Computed values

Calculations on a (0 1 0)-oriented BaSrZn<sub>2</sub>O<sub>2</sub>S<sub>2</sub> surface in No. 38 (9.6 Å thick film) with GGA-PBEsol yield a surface energy γ of 0.81 J m⁻².
Calculations on a (0 0 1)-oriented PdSe<sub>2</sub> surface in No. 205 (6.1 Å thick film) with RPBE (remark: doubtful: it includes the strain energy of another functional's geometry) yield a surface energy γ of -0.20 J m⁻².
In experiments on Ni (Fm-3m), the mean surface energy is 2.385 J/m² (high temperature, printed temperature unit doubtful). Calculations on a (1 1 1)-oriented fcc Ni surface (9.9 Å thick film) with EAM (force field) yield a surface energy γ of 1.44 J m⁻².
Calculations on a (0 1 0)-oriented TiMo surface in No. 65 (7.0 Å thick film) with EAM (force field) yield a surface energy γ of 1.76 J m⁻².